Calculated properties

Formula, Symmetry, Case, Functional, Remark, Result
outward transport of fluorine atoms at the IrSi (011) facet terminated by silicon, -, "axes b < a < c, 1.3 F atoms/nm², from its most stable site 2.15 to 4.3 Å deep to that up to 2.15 Å deep", RPBE on rescaled rev-vdW-DF2 geometries, "not checked against measurements; a whole plane shifted sideways, so it may depend on the slab's size", "energy barrier for the entire pathway, neglecting zero-point vibrational energy 0.42 eV"
dissociation of adsorbed SiH₃N(CH₃)₂ into adsorbed N(CH₃)₂ and SiH₃ on the Si-terminated (112) surface of tetragonal WSi₂ carrying 9.6 CO per nm², -, 1.24 nm² cell, RPBE//rev-vdW-DF2, "the layer has a lower arrangement that the search missed; the surface itself rearranges; counts from the reactant's rearranged layer; the top may be too high, as its layer is in a higher form than the reactant's; the search may have missed a lower arrangement of the layer; may include a further rebuilding of the surface; the layer is metastable; it binds differently on the clean surface", ΔETS relative to the clean surface (gas-phase reference for both) 1.51 eV
a-InGaO (In:Ga = 1:5), -, "In atom (with a share of the trapped electrons; neighbours O at 2.11, 2.18, 2.22 and 2.47 Å; nearest metal Ga at 2.68 Å; 3.66 Å from the defect) at interstitial H (charge -1; as a hydroxyl; nearest metals Ga at 2.2 Å, Ga at 2.3 Å, Ga at 2.3 Å, Ga at 2.6 Å and Ga at 2.7 Å)", LAK on r2SCAN geometries, "such values missed their lab check, which had only other elements; a learned potential made the glass; metals trap two of the electrons, and in HSE06 such forms are almost never as stable as charge +1; includes a lasting rearrangement of the glass", ¹¹⁵In quadrupole coupling C_Q (eQV_zz/h) -283 MHz; asymmetry parameter of the nuclear quadrupole interaction 0.59
partially F-terminated AlN(0001) (three F to every four top Al atoms), -, "O atom (bonded to 2 H, and to Al of the surface; donating 2 H bonds to F) of intact adsorbed H2O, coverage 1.00 per nm²", r2SCAN ΔSCF on r2SCAN+rVV10 geometries, not checked against measurements; the slab has an unscreened polarization field; a bond of the surface opens, shift in O 1s core ionisation energy relative to oxygen attached to 2 H in H₂O gas 0.64 eV; initial-state component of the O 1s binding energy shift with respect to O coordinated by 2 H atoms in gaseous H₂O 2.74 eV; final-state component ΔE_final of the O 1s shift from O bonded to 2 H in H₂O gas -2.10 eV
Al8Mo3, C2/m, "interstitial N next to a vacancy of Mo, vacancy on the 4i Mo site, cell with β = 101°", LAK + defect scattering theory, "not checked against measurements; only the initial slope, as a whole at.% may add far less; may not be converged with the cell's size", Tr(Δρ0)/(3c) (c → 0) 4430 μΩ cm per at.%
GaAs, -, "As vacancy neighboring a C atom occupying an As lattice site (V_As–C_As), net spin 1 μB at charge -1 and 0 μB at charge -2", HISS, one charge is never the lowest (negative U); the pair isn't bound at some charges; this method missed its lab check, (2-/1-) thermodynamic transition level above the valence band edge 1.45 eV; (2-/1-) thermodynamic transition level below the conduction band edge 0.27 eV
IrAl(110)/wz-ZnO(0001)/IrAl(110) stack in short circuit, -, "8 cation planes thick, CsCl-type IrAl strained to fit the film, abrupt single-domain model", RPBE on r2SCAN+rVV10 geometries, "the same calculation in HSE06 missed its lab check; the electrode is strained by up to 6.5%; an electrode reconstructed; a band edge is near the Fermi level in r2SCAN+rVV10, so carriers may spill into the film", EC − EF at the interface that the polarisation points away from -0.62 eV; electron Schottky barrier height with polarization pointing toward the interface -0.28 eV; Φp (P pointing away from the interface) 1.53 eV; hole injection barrier at the electrode to which the polarization points 1.19 eV
elementary step N(CH₃)₂* → CH₃NCH₂* + H* on the Si termination of Mo₃Si(110) at 8.9 nm⁻² C precoverage, -, 1.35 nm² cell, harmonic transition-state theory on r2SCAN+rVV10//rev-vdW-DF2, "the same calculation in rev-vdW-DF2 missed its lab check on clean surfaces' barriers; the surface itself rearranges; the barrier may be too high, as the path starts above the reactants' lowest state; the layer rearranges into a higher form than its reference, and a lower one may exist; may include a further rebuilding of the surface", "log10(k1/s⁻¹), forward step, T = 200 °C -1.3; log10(k1/s⁻¹), forward step, T = 300 °C 1.1; log10(k1/s⁻¹), forward step, T = 400 °C 2.8; log10 of the reverse rate coefficient in s⁻¹ per surface site at 300 °C, for unit coverages of the reacting species 5.6"
gaseous YCl2(NEt2), -, name: dichloro(diethylamido)yttrium, r2SCAN-D4//ωB97X-D3(BJ), not checked against measurements, vertical ionization potential 7.84 eV; IP_ad 7.37 eV; E(neutral) − E(anion) with both at the neutral equilibrium geometry 0.31 eV; AEA (anion rearranges) 1.07 eV; vertical detachment energy of the isomerized anion 1.24 eV
a-In₂O₃, -, "O atom (bonded to 3 In at 2.11 to 2.19 Å) (the lower in coupling of 2 such), defect-free, quenched sample 7", r2SCAN with semicore states, "such values missed their lab check; a learned potential made the glass; the sign means little, as η is near 1", ¹⁷O QCC (C_Q) 1.96 MHz
a-InZnO (In:Zn = 1:2), -, "Zn atom (bonded to 4 O; to 5 O without the defect; 2.35 Å from the defect) at interstitial H (charge +1; as a hydroxyl; nearest metals Zn at 2.3 Å, In at 2.5 Å, In at 2.6 Å, In at 2.8 Å and In at 2.9 Å)", LAK on r2SCAN geometries, such values missed their lab check; a learned potential made the glass, electric quadrupole interaction constant C_Q(⁶⁷Zn) 19.2 MHz
diffusion of the interstitial H along the (10-12) twin boundary in WC-type TaN, -, -, r2SCAN meta-GGA, not checked against measurements, E_seg relative to the same defect in bulk TaN (negative = bound) -1.31 eV
protolytic cleavage of a ligand from VCl₄ by HN(CH₃)₂ yielding V(N(CH₃)₂)Cl₃ and HCl in the gas phase, -, -, r2SCAN-D4//ωB97X-D3(BJ), the same calculation in ωB97M-V missed its lab check on activation energies, activation enthalpy at 298 K relative to the separated reactants on the doublet surface 7.9 kJ mol⁻¹
fcc Cu Σ7 (321)[1̄11] symmetrical tilt boundary containing In, -, one solute atom per 0.96 nm², DFT (PBEsol), only its sign in r2SCAN was checked against measurements, "Rice-Wang embrittlement energy per solute atom, signed negative for embrittlers and positive for cohesion enhancers, solute not redistributed after cleavage -0.39 eV"
amorphous Y2O3, -, "one Ar atom, at one cell's bottleneck, in a ring of 5 Y and 5 O atoms, centred 1.91 Å from the nearest atom of the undisturbed glass, closest contact Ar to O 2.38 Å", PBE0-D3(BJ) on r2SCAN+rVV10 geometries, not checked against measurements; a learned potential made the glass; bonds of the glass change, "activation energy of permeability (peak of the lowest-barrier path across the glass, gas-phase reference) 2.94 eV; diffusion barrier (highest point on the lowest-barrier path through the glass, relative to the lowest-energy site) 2.48 eV"
gaseous V(tBu)Cl3, -, name: (tert-butyl)trichlorovanadium, ωB97X-D3(BJ), -, stockholder (Hirshfeld) charge on V 0.31 e; total Hirshfeld charge of the C(CH₃)₃ moiety 0.19 e; lowest net atomic charge on Cl from Hirshfeld population analysis -0.18 e; Hirshfeld charge of the most positive chlorine atom -0.15 e; Hirshfeld ρs(V) 1.01; Hirshfeld spin density on the tert-butyl group -0.09
O vacancy with added 2 H near the interface of SiO2 on Si(001) (model 2), -, 1.4 Å into the amorphous SiO2 from interface 1, r2SCAN meta-GGA, one site in one model; a metastable level in HSE06; the passivant doesn't stay bonded at the defect; the same calculation in HSE06 missed its lab check, "ε(+2/+1) − E_VBM, Si 0.27 eV"
cyclo[C(CHCH₃)CHCHCHCH]_ads → cyclo[C(CHCH₂)CHCHCHCH]_ads + H_ads at the rhodium (100) surface, -, -, harmonic transition-state theory on r2SCAN+rVV10//rev-vdW-DF2, the same calculation in rev-vdW-DF2 missed its lab check on barriers, "log10(k1/s⁻¹), forward step, T = 200 °C 10.1; log10(k1/s⁻¹), forward step, T = 300 °C 10.6; log10(k1/s⁻¹), forward step, T = 400 °C 10.9; log10 of the reverse rate coefficient in s⁻¹ per surface site at 300 °C, for unit coverages of the reacting species 5.9; log10 of the probability of reaction per surface impingement from the gas at 300 °C 0.0"
the reaction CN* → C* + N* on Ir(100), -, -, RPBE//rev-vdW-DF2, -, activation energy (Ea) relative to the adsorbed reactant state 1.52 eV
interstitial O near the interface of amorphous HfO2 on amorphous InGaZnO4, -, "6.9 Å into the amorphous InGaZnO4 from interface 2, bonded to 1 In + 1 O + 1 Zn at charge 0, bonded to 1 Ga + 3 Zn at charge -2", HSE06 hybrid DFT, one site in one model; includes a wider rearrangement of the stack; the defect moves or rebonds away from this site; not converged with the cell's size; its depth differs with its charge; this method missed its lab check, effective correlation energy U for defect charge q = -1 -1.46 eV
"Hf₀.₅Zr₀.₅O₂:Sc (Pca2₁, 12.5% cation-site substitution, 3.12% of O sites vacant for charge balance)", -, "clamped to the polar phase's (001) plane at 0% biaxial strain, in its own lowest orientation, one quasi-random Hf14Zr14Sc4O62 cell", DFT-LDA, not checked against measurements, energy relative to the polar orthorhombic Pca2_1 film 0.0 meV per formula unit
amorphous In-Ga-Zn oxide (In:Ga:Zn = 2:1:3), -, "O atom (neighbours In at 2.05 Å (which has 5 O), Zn at 2.16 Å (5 O), In at 2.28 Å (6 O), In at 2.29 Å (6 O)), defect-free, quenched sample 6", r2SCAN ΔSCF, not checked against measurements; a learned potential made the glass, XPS chemical shift ΔEb of the O 1s level relative to its mean in the defect-free film -0.57 eV
cubic HfN, Fm3̄m, "freestanding 1.13-nm-thick (100)-oriented thin film, 5 atomic layers, 300 K, current along [001]", PBEsol on rescaled r2SCAN geometries, not checked against measurements, ballistic conductance per unit width at E − EF = -0.2 eV 13.4 G₀/nm; ballistic conductance per unit width at E − EF = -0.1 eV 13.6 G₀/nm; ballistic conductance per unit width at E − EF = +0.1 eV 13.2 G₀/nm; ballistic conductance per unit width at E − EF = +0.2 eV 13.5 G₀/nm
bare GaN(10-10), -, "O atom (in C3H7O; bonded to C, and to Ga of the surface) of reacted iPrOH (split into C3H7O (on Ga) and H (on N)), coverage 1.01 per nm²", PBEsol ΔSCF on r2SCAN+rVV10 geometries, "its lab check passed, but had no case like this; other products may be lower", "EB(O 1s) (adsorbate-free surface E_vac = 0, calibrated to one experimental line) 535.43 eV"